| crystal | space group | case | theory | remark | result |
|---|---|---|---|---|---|
| monoclinic Ge₅HfN₈ | Pm | - | DFT (PBE) | doubtful | formation enthalpy -0.18 eV atom⁻¹ |
| AlNbSe₂Te₂ | - | two-dimensional crystal | HSEsol | - | computed VBM–CBM gap 0.00 eV |
| trigonal SrTi₂Si₂ | P3̄m1 | - | optB86b-vdW | - | volume 23.5 A^3/atom |
| NbMoSe4 | P-6m2 | - | DFT-LDA | doubtful: it includes the strain energy of another functional's geometry | formation enthalpy -0.79 eV atom⁻¹ |